(0001) face of alpha-quartz SiO2 bearing 9.7 geminal silanols per square nanometer, etch step (*O)2SiF2 + Cl2(g) → (*O)SiClF2 + *OCl (Cl2 breaking the Si-O back bond), simulation cell of 1.44 nm² by transition-state theory on r2SCAN+rVV10 (remark: this method missed its lab check on barriers; a lower path may exist) => log10 reaction rate (s⁻¹ per free site, from gas, 1 Torr, 25 °C) -39.2, log10 reaction rate (s⁻¹ per free site, from gas, 1 Torr, 250 °C) -21.6, log10 reaction rate (s⁻¹ per free site, from gas, 1 Torr, 600 °C) -12.1, log10 of the rate constant in s⁻¹ for reaction from the adsorbed state at 25 °C -35.2, log10 of the rate constant in s⁻¹ for reaction from the adsorbed state at 250 °C -15.3, log10 of the rate constant in s⁻¹ for reaction from the adsorbed state at 600 °C -4.7
otherwise H-covered Si(001)-2×1, reaction SiH3CH3(g) → SiH2CH3* + H* (dissociative adsorption) at the two atoms of one dimer (bare Ge and bare Ge), 2.36 nm² cell by transition-state theory on ωB97M-V//r2SCAN+rVV10 (remark: r2SCAN+rVV10 missed its lab check on barriers) => base-10 logarithm of the per-site rate (s⁻¹, per free site) of barrier crossing from the gas at 1 Torr and 400 °C 0.4, base-10 logarithm of the per-site rate (s⁻¹, per free site) of barrier crossing from the gas at 1 Torr and 600 °C 0.8, base-10 logarithm of the per-site rate (s⁻¹, per free site) of barrier crossing from the gas at 1 Torr and 800 °C 1.1, base-10 logarithm of the per-site rate (s⁻¹, per free site) of barrier crossing from the gas at 1 Torr and 1000 °C 1.3, log10 of the rate constant in s⁻¹ from the adsorbed state at 400 °C 7.2, log10 of the rate constant in s⁻¹ from the adsorbed state at 600 °C 8.3
Cl-terminated Si(100)-(2×1), one Cl per dimer atom, etch step (*O)2(*SiCl)SiCl + HCl(g) → (*O)2SiCl2 + *SiHCl (HCl breaking the Si-Si dimer bond; O inserted in two of its back bonds), surface area of 1.18 nm² per cell by transition-state theory on ωB97M-V//r2SCAN+rVV10 (remark: r2SCAN+rVV10 missed its lab check on barriers) => log10 of the rate per empty site in s⁻¹ for gas-phase reactant at 1 Torr crossing the barrier at 25 °C -28.6, log10 of the rate per empty site in s⁻¹ for gas-phase reactant at 1 Torr crossing the barrier at 250 °C -15.1, log10 of the rate per empty site in s⁻¹ for gas-phase reactant at 1 Torr crossing the barrier at 600 °C -7.8, log10 of the rate constant (s⁻¹) from the adsorbed state at 25 °C -21.8